Computed values

With DFT-HSE06, we obtain for monoclinic C₂H₈CaO₆P₂ (#15) a calculated bandgap energy of 7.4 eV.
Calculations on Zn5GaAl6 (P2/m) with DFT-r2SCAN yield a calculated bandgap energy of 0.0 eV.
With GW (G0W0 from r2SCAN), we obtain for Bi3TaO7 (P-1) a calculated bandgap energy of 3.9 eV.
With DFT-r2SCAN, we obtain for orthorhombic Mg₆InSn₂ (#71) a calculated bandgap energy of 0.0 eV.
Calculations on tetragonal Sr₄SnRuO₈ (#123) with DFT-HSE06 yield a calculated bandgap energy of 0.0 eV.
Calculations on orthorhombic Rb₂NaCaCl₅ (#63) with DFT-HSE06 yield a calculated bandgap energy of 6.2 eV.
With DFT-r2SCAN, we obtain for monoclinic Hf₄NS₅ (#12) a calculated bandgap energy of 0.0 eV.
With DFT-HSE06, we obtain for SrGaZr2N4 (Cmcm) a calculated bandgap energy of 0.0 eV.
Calculations on monoclinic C₁₆H₆CoN₁₀ (#14) with DFT-HSE06 yield a calculated bandgap energy of 3.4 eV.
Calculations on monoclinic AgGeO(AsO₄) (#15) with DFT-HSE06 yield a calculated bandgap energy of 2.4 eV.
With DFT-HSE06, we obtain for tetragonal RaLa₂Cr₂O₇ (#139) a calculated bandgap energy of 3.9 eV.
Calculations on Sr3Ta5O15 (P4/mbm) with DFT-HSE06 yield a calculated bandgap energy of 0.0 eV.
Calculations on triclinic K₂NaH₂IO₆·4H₂O (#2) with DFT-HSE06 yield a calculated bandgap energy of 4.8 eV.
With DFT-r2SCAN, we obtain for tetragonal Ca₂Pd₅Bi (#107) a calculated bandgap energy of 0.0 eV.
With DFT-HSE06, we obtain for cubic PbCd₆O₈ (#225) a calculated bandgap energy of 1.3 eV.
Calculations on PS5Cl (P1) with DFT-HSE06 yield a calculated bandgap energy of 3.3 eV.
Calculations on trigonal LiAgSiF₆ (#163) with DFT-HSE06 yield a calculated bandgap energy of 5.4 eV.
Calculations on triclinic CsAs₂Se₄ (#2) with DFT-HSE06 yield a calculated bandgap energy of 1.9 eV.
Calculations on orthorhombic Sc₈Ru₂In (#44) with DFT-r2SCAN yield a calculated bandgap energy of 0.0 eV.
With DFT-HSE06, we obtain for monoclinic C₆H₁₈N₄O₄ (#14) a calculated bandgap energy of 7.0 eV.
Calculations on orthorhombic Cr₂FeB₂ (#71) with DFT-r2SCAN yield a calculated bandgap energy of 0.0 eV.
Calculations on Na3Mn2CrTe6 (C2/m) with DFT-HSE06 yield a calculated bandgap energy of 0.0 eV.
Calculations on orthorhombic SrSc₂Te₄ (#62) with r2SCAN+rVV10 yield a calculated bandgap energy of 0.7 eV.
Calculations on (NH4)2Si(NH3)S3·2NH3 (P-1) with DFT-HSE06 yield a calculated bandgap energy of 4.7 eV.
With DFT-HSE06, we obtain for rhombohedral KPd₂Se₃ (#166) a calculated bandgap energy of 1.2 eV.
Calculations on Sr3Pd4Sn2As2 (P-3m1) with DFT-HSE06 yield a calculated bandgap energy of 0.0 eV.
Calculations on trigonal LiTlTcCl₆ (#163) with DFT-HSE06 yield a calculated bandgap energy of 2.6 eV.
With DFT-r2SCAN, we obtain for monoclinic Li₄SnSiO₆ (#5) a calculated bandgap energy of 5.0 eV.
Calculations on orthorhombic Yb(BH₄)₂ (#70) with DFT-HSE06 yield a calculated bandgap energy of 2.8 eV.
Calculations on hexagonal PrZn₃As₃ (#194) with DFT-HSE06 (remark: 4f levels left out) yield a calculated bandgap energy of 0.4 eV.
With DFT-HSE06, we obtain for monoclinic Ga₄GeS₇ (#7) a calculated bandgap energy of 3.3 eV.
Calculations on hexagonal AgCuO₂ (#194) with r2SCAN+U yield a calculated bandgap energy of 0.2 eV.